According to DFT-LDA, neutral In on the P site (site 2 of 4) in trigonal As1 In3 P2 (P3m1, trigonal) (36-site supercell) has a computed HOMO-LUMO gap of 0.000 eV.

According to DFT (PBEsol), In substituting for Zn in orthorhombic Cd1 O3 Zn2 (Imm2, orthorhombic) (substitution level 1/10) has a computed HOMO-LUMO gap of 0.000 eV.

According to WC, neutral interstitial Al in orthorhombic Al1 As1 In1 Sb1 (Pmm2, orthorhombic) (32-site supercell) has a computed HOMO-LUMO gap of 0.000 eV.

At the DFT-LDA level, Cl substituting for S (site 2 of 2) in monoclinic Cd5 S2 Se1 Te2 (Cm, monoclinic) (substitution level 1/6) shows a computed HOMO-LUMO gap of 0.000 eV.

According to DFT (PBEsol), As substituting for O (6-fold site) in rhombohedral Ba1 O6 Sr1 Ti2 (R3m, rhombohedral) (substitution level 1/18) has a computed HOMO-LUMO gap of 0.000 eV.

At the DFT (PBEsol) level, trigonal Ge6 Si1 Sn1 (P3m1, trigonal) shows a computed HOMO-LUMO gap of 0.000 eV.

According to HSE06 hybrid DFT, Bi substituting for Se (6-fold site) in a sheet of Sb4SSe2Te3 (1 in 4) has a computed HOMO-LUMO gap of 0.000 eV.

According to DFT-LDA, wurtzite InN (P63mc) has a computed HOMO-LUMO gap of 0.000 eV.

At the DFT (PBE) level, P substituting for S in monoclinic Ge2 S1 Te1 (Pm, monoclinic) (25% P-doped) shows a computed HOMO-LUMO gap of 0.000 eV.

According to HSE06@PBE, a neutral Sb vacancy defect in cubic Na1 O3 Sb1 (Fd-3m, cubic) (40-site supercell) has a computed HOMO-LUMO gap of 1.335 eV, a total spin moment per cell of 5 μB and a largest atomic spin magnetic moment of 0.435 μB.

According to r2SCANh, N substituting for O (site 2 of 3) in orthorhombic O5 Ta2 (Pmmn, orthorhombic) (10% N-doped) (remark: doubtful: the run may have ended in a false, metastable or unconverged electronic or spin state) has a computed HOMO-LUMO gap of 0.000 eV, a total spin moment per cell of 1 μB and a largest atomic spin magnetic moment of 0.623 μB.

According to GFN1-xTB (tight binding), P on a lattice site in trigonal Ge (P-3m1, trigonal) (substitution level 1/36) has a computed HOMO-LUMO gap of 0.000 eV.

At the WC level, orthorhombic Ge4 Si3 Sn1 (Amm2, orthorhombic) (at a (001) biaxial strain of +2.4%) shows a computed HOMO-LUMO gap of 0.050 eV.

According to DFT-LDA, SnGeS3Se (P3m1) has a computed HOMO-LUMO gap of 0.000 eV.

According to DFT (PBEsol), Zn substituting for Ga (site 2 of 4) in monoclinic Ga6 N1 P5 (Cm, monoclinic) (substitution level 1/18) has a computed HOMO-LUMO gap of 0.000 eV.

At the HSE06 hybrid DFT level, a neutral Si vacancy defect (site 2 of 7) in monoclinic Ge5 Si7 (Cm, monoclinic) (36-site supercell) (remark: doubtful: the step to a band edge, which was taken from another method's bands, may not hold here) shows a computed HOMO-LUMO gap of 0.000 eV.

According to rev-vdW-DF2, neutral Mo on the W site in trigonal Mo1 S2 Te2 W1 (P3m1, trigonal) (24-site supercell) has a computed HOMO-LUMO gap of 0.178 eV.

According to DFT (PBE), Sb substituting for Te (next to 6 Sn) in tetragonal Pb1 Se1 Sn4 Te4 (I4/mmm, tetragonal) (25% Sb-doped) has a computed HOMO-LUMO gap of 0.000 eV.

At the AM05 level, monoclinic Ga1 In1 Sb2 (Cm, monoclinic) shows a computed HOMO-LUMO gap of 0.000 eV.

According to optB88-vdW, Bi substituting for Se (site 2 of 4) in trigonal Mo1 S1 Se1 (P3m1, trigonal) (substitution level 1/12) has a computed HOMO-LUMO gap of 0.000 eV.

At the r2SCAN meta-GGA level, vanadium substituting for Mo in beta-MoSi<sub>2</sub> (16.7% V-doped) (remark: doubtful: the moment doesn't fit the electron count, so bands are partly filled on this k-mesh) shows a computed HOMO-LUMO gap of 0.000 eV.

According to revTPSS, a neutral Sb vacancy defect (site 1 of 6) in trigonal Al1 Ga4 In1 Sb6 (P3m1, trigonal) (36-site supercell) has a computed HOMO-LUMO gap of 0.000 eV.

At the revPBE+D3(BJ) level, neutral Al on the As site (next to 4 Ga) in trigonal Al1 As3 Ga2 (P3m1, trigonal) (24-site supercell) shows a computed HOMO-LUMO gap of 0.000 eV.

At the rev-vdW-DF2 level, a neutral Se vacancy defect in trigonal Mo2 Se1 Te3 (P3m1, trigonal) (24-site supercell) shows a computed HOMO-LUMO gap of 0.000 eV.